Calculated properties

formula & theory & remark & V_Ta formation energy [eV] & self-interstitial formation energy in Ta [eV] \\
\hline
Ta self-diffusion along the Σ5 (310)[001] symmetric tilt grain boundary in bcc Ta & DFT (PBEsol) & the same calculation in r2SCAN missed its lab check & 0.94 & 0.92 \\